Computed values

At the N12 level, a neutral barium-site vacancy in LiBaOH (P4/nmm) (32-atom cell, from the pure elements) (remark: doubtful: it includes the strain energy of another functional's geometry) shows an energy of formation of 6.34 eV.

According to MVS, the (11$\bar{2}$0) facet of Mg$_{4}$PtSi$_{2}$ (R$\bar{3}$m) (8.8 Å film) has a workfunction of 3.98 eV.

According to DFT-HSE06, a germanium-on-gallium substitution in TiNbMoGa (P4mm) (1 in 8) has a mean density of states in a window of roughly ±0.4 eV centred on E$_{F}$ of 0.329 states/eV per atom.

At the r²SCAN+D3(BJ) level, Rb$_{2}$K$_{2}$CdP$_{2}$ (R$\bar{3}$m) shows a formation energy of -0.45 eV atom⁻¹.